RbCa2IO6 (Pnnm); r2SCAN; EFG V_zz (Rb) -12.1 ×10²¹ V/m²; η_Q(Rb) 0.32; size of the Rb NMR quadrupolar coupling C_Q 39.1 MHz; position of the highest-frequency peak in the rubidium NQR spectrum 19.9 MHz; EFG V_zz (Ca) -2.41 ×10²¹ V/m²; η_Q(Ca) 0.23
ZrTa4Ru5 (P4/mmm); r2SCAN; EFG V_zz (Zr) -5.28 ×10²¹ V/m²; η_Q(Zr) 0.00; size of the Zr NMR quadrupolar coupling C_Q 22.5 MHz; position of the highest-frequency peak in the zirconium NQR spectrum 6.74 MHz
Co2Si (Pbcm); r2SCAN; EFG V_zz (Si) -3.40 ×10²¹ V/m²; η_Q(Si) 0.17
KBiGeS4 (P2_1/c); r2SCAN+rVV10; EFG V_zz (K) 0.64 ×10²¹ V/m²; η_Q(K) 0.45; size of the K NMR quadrupolar coupling C_Q 0.927 MHz; position of the highest-frequency peak in the potassium NQR spectrum 0.479 MHz; EFG V_zz (Bi) 11.4 ×10²¹ V/m²; η_Q(Bi) 0.27
KLi2AsS4 (I-42m); r2SCAN; EFG V_zz (K) 0.27 ×10²¹ V/m²; η_Q(K) 0.00; size of the K NMR quadrupolar coupling C_Q 0.389 MHz; position of the highest-frequency peak in the potassium NQR spectrum 0.195 MHz; EFG V_zz (Li) 0.144 ×10²¹ V/m²; η_Q(Li) 0.00
RbCuHfTeS2 (Cmcm); r2SCAN+rVV10; EFG V_zz (Rb) -3.54 ×10²¹ V/m²; η_Q(Rb) 0.39; size of the Rb NMR quadrupolar coupling C_Q 11.4 MHz; position of the highest-frequency peak in the rubidium NQR spectrum 5.85 MHz; EFG V_zz (Cu) 1.80 ×10²¹ V/m²; η_Q(Cu) 0.18
Hf3TiSn2C2 (P3m1); r2SCAN; EFG V_zz (Ti) 1.43 ×10²¹ V/m²; η_Q(Ti) 0.00; size of the Ti NMR quadrupolar coupling C_Q 8.54 MHz; position of the highest-frequency peak in the titanium NQR spectrum 1.83 MHz
Rh2CrSn (I4/mmm); r2SCAN; EFG V_zz (Sn) -1.81 ×10²¹ V/m²; η_Q(Sn) 0.00
CoFe2F8 (I-42m); r2SCAN+U; EFG V_zz (Co) 4.57 ×10²¹ V/m²; η_Q(Co) 0.00; size of the Co NMR quadrupolar coupling C_Q 46.4 MHz; position of the highest-frequency peak in the cobalt NQR spectrum 9.95 MHz; EFG V_zz (Fe) -2.22 ×10²¹ V/m²; η_Q(Fe) 0.73
Fe(CO3)2 (P-3); r2SCAN+U+rVV10; EFG V_zz (Fe) 0.61 ×10²¹ V/m²; η_Q(Fe) 0.11; EFG V_zz (C) 2.81 ×10²¹ V/m²; η_Q(C) 0.00; EFG V_zz (O) 10.2 ×10²¹ V/m²; η_Q(O) 0.34
Sc2ZrZn (Imm2); r2SCAN; EFG V_zz (Zr) 11.7 ×10²¹ V/m²; η_Q(Zr) 0.07; size of the Zr NMR quadrupolar coupling C_Q 49.7 MHz; position of the highest-frequency peak in the zirconium NQR spectrum 14.9 MHz; EFG V_zz (Zn) 0.62 ×10²¹ V/m²; η_Q(Zn) 0.48
CsInF4 (Pbcm); r2SCAN; EFG V_zz (Cs) 8.10 ×10²¹ V/m²; η_Q(Cs) 0.55; size of the Cs NMR quadrupolar coupling C_Q 0.672 MHz; position of the highest-frequency peak in the cesium NQR spectrum 0.139 MHz; EFG V_zz (In) -13.5 ×10²¹ V/m²; η_Q(In) 0.06
Mg2HfRh4Ga (P4/mmm); r2SCAN; EFG V_zz (Hf) 1.10 ×10²¹ V/m²; η_Q(Hf) 0.00; size of the Hf NMR quadrupolar coupling C_Q 89.9 MHz; position of the highest-frequency peak in the hafnium NQR spectrum 19.3 MHz; EFG V_zz (Rh) -3.21 ×10²¹ V/m²; η_Q(Rh) 0.71
Sr3Al2Bi4 (C2/c); r2SCAN+rVV10; EFG V_zz (Al) 0.56 ×10²¹ V/m²; η_Q(Al) 0.81; size of the Al NMR quadrupolar coupling C_Q 1.97 MHz; position of the highest-frequency peak in the aluminum NQR spectrum 0.539 MHz
YGa2Al (P4/mmm); r2SCAN; EFG V_zz (Y) -1.04 ×10²¹ V/m²; η_Q(Y) 0.00; EFG V_zz (Ga) 7.05 ×10²¹ V/m²; η_Q(Ga) 0.44; size of the Ga NMR quadrupolar coupling C_Q 29.1 MHz; position of the highest-frequency peak in the gallium NQR spectrum 15.0 MHz
ZrNi2Ge3 (I4/mmm); r2SCAN; EFG V_zz (Zr) 0.83 ×10²¹ V/m²; η_Q(Zr) 0.00; size of the Zr NMR quadrupolar coupling C_Q 3.55 MHz; position of the highest-frequency peak in the zirconium NQR spectrum 1.06 MHz
La4Co (I41/amd); r2SCAN; EFG V_zz (La) 10.4 ×10²¹ V/m²; η_Q(La) 0.29; size of the La NMR quadrupolar coupling C_Q 51.9 MHz; position of the highest-frequency peak in the lanthanum NQR spectrum 11.0 MHz; EFG V_zz (Co) -11.6 ×10²¹ V/m²; η_Q(Co) 0.00
Sr6Ge5N2 (Pmmn); r2SCAN; EFG V_zz (N) -2.40 ×10²¹ V/m²; η_Q(N) 0.70; size of the N NMR quadrupolar coupling C_Q 1.18 MHz; position of the highest-frequency peak in the nitrogen NQR spectrum 1.10 MHz
La3Au3Ga (C2/m); r2SCAN; EFG V_zz (Ga) 5.90 ×10²¹ V/m²; η_Q(Ga) 0.33; size of the Ga NMR quadrupolar coupling C_Q 24.4 MHz; position of the highest-frequency peak in the gallium NQR spectrum 12.4 MHz
Co(PF6)2 (P-1); r2SCAN+U+rVV10; EFG V_zz (Co) 8.66 ×10²¹ V/m²; η_Q(Co) 0.25; size of the Co NMR quadrupolar coupling C_Q 87.9 MHz; position of the highest-frequency peak in the cobalt NQR spectrum 18.7 MHz; EFG V_zz (P) 1.33 ×10²¹ V/m²; η_Q(P) 0.18
HgIn4P4S (R3m); r2SCAN+rVV10; EFG V_zz (S) 2.91 ×10²¹ V/m²; η_Q(S) 0.00; size of the S NMR quadrupolar coupling C_Q 4.88 MHz; position of the highest-frequency peak in the sulfur NQR spectrum 2.44 MHz
Na3Cr(CO3)(PO4) (P2_1/m); r2SCAN+U; EFG V_zz (Cr) -3.77 ×10²¹ V/m²; η_Q(Cr) 0.22; size of the Cr NMR quadrupolar coupling C_Q 13.7 MHz; position of the highest-frequency peak in the chromium NQR spectrum 6.89 MHz; EFG V_zz (C) 3.02 ×10²¹ V/m²; η_Q(C) 0.17
Cs2ScGaTe4 (Fddd); r2SCAN+rVV10; EFG V_zz (Cs) 5.19 ×10²¹ V/m²; η_Q(Cs) 0.39; size of the Cs NMR quadrupolar coupling C_Q 0.431 MHz; position of the highest-frequency peak in the cesium NQR spectrum 0.091 MHz; EFG V_zz (Sc) 0.46 ×10²¹ V/m²; η_Q(Sc) 0.74
KCa2Cd2Sb3 (Pnma); r2SCAN+rVV10; EFG V_zz (K) 2.18 ×10²¹ V/m²; η_Q(K) 0.74; size of the K NMR quadrupolar coupling C_Q 3.18 MHz; position of the highest-frequency peak in the potassium NQR spectrum 1.73 MHz
Zr2BeAs (P2_1/m); r2SCAN; EFG V_zz (Be) 0.29 ×10²¹ V/m²; η_Q(Be) 0.91; size of the Be NMR quadrupolar coupling C_Q 0.372 MHz; position of the highest-frequency peak in the beryllium NQR spectrum 0.210 MHz; EFG V_zz (As) -2.47 ×10²¹ V/m²; η_Q(As) 0.19
tetragonal SiS2; r2SCAN; EFG V_zz (Si) 0.73 ×10²¹ V/m²; η_Q(Si) 0.00; EFG V_zz (S) -13.5 ×10²¹ V/m²; η_Q(S) 0.88; size of the S NMR quadrupolar coupling C_Q 22.7 MHz; position of the highest-frequency peak in the sulfur NQR spectrum 12.8 MHz
MoRhPd4 (P2/m); r2SCAN; EFG V_zz (Mo) -4.26 ×10²¹ V/m²; η_Q(Mo) 0.42; size of the Mo NMR quadrupolar coupling C_Q 2.26 MHz; position of the highest-frequency peak in the molybdenum NQR spectrum 0.657 MHz; EFG V_zz (Rh) 3.82 ×10²¹ V/m²; η_Q(Rh) 0.69
ZnGaCr4S8 (F-43m); r2SCAN; EFG V_zz (Zn) 0.00 ×10²¹ V/m²; EFG V_zz (Ga) 0.00 ×10²¹ V/m²; EFG V_zz (Cr) -0.89 ×10²¹ V/m²; η_Q(Cr) 0.00; size of the Cr NMR quadrupolar coupling C_Q 3.21 MHz; position of the highest-frequency peak in the chromium NQR spectrum 1.61 MHz
Ac2CuRuO6 (I4/m); r2SCAN+U; EFG V_zz (Ru) 9.03 ×10²¹ V/m²; η_Q(Ru) 0.00; size of the Ru NMR quadrupolar coupling C_Q 100 MHz; position of the highest-frequency peak in the ruthenium NQR spectrum 30.1 MHz
SrAc2Se4 (I-42d); r2SCAN+rVV10; EFG V_zz (Se) -3.45 ×10²¹ V/m²; η_Q(Se) 0.69
Sr2Pt4Zn5 (Fmmm); r2SCAN; EFG V_zz (Sr) 9.87 ×10²¹ V/m²; η_Q(Sr) 0.24; size of the Sr NMR quadrupolar coupling C_Q 72.8 MHz; position of the highest-frequency peak in the strontium NQR spectrum 12.1 MHz
Pd6CuZn (P4/mmm); r2SCAN; EFG V_zz (Cu) -0.12 ×10²¹ V/m²; η_Q(Cu) 0.00; size of the Cu NMR quadrupolar coupling C_Q 0.615 MHz; position of the highest-frequency peak in the copper NQR spectrum 0.308 MHz; EFG V_zz (Zn) -0.23 ×10²¹ V/m²; η_Q(Zn) 0.00